DFT results

We ran LAK on r²SCAN geometries on an O atom (bonded to 2 In and 2 Zn; 2.76 Å from the defect) at an O vacancy holding two H (charge 0; as two H on metals; the missing O was bonded to 1 In and 3 Zn; nearest metals Zn at 1.9 Å, In at 2.0 Å, Zn at 2.1 Å, Zn at 2.9 Å and Zn at 3.1 Å) in amorphous InGaZnO4 of low density (4.75 g/cm³) (remark: such values missed their lab check; a learned potential made the glass) and found that its quadrupole coupling C_Q of ¹⁷O is 2.23 MHz.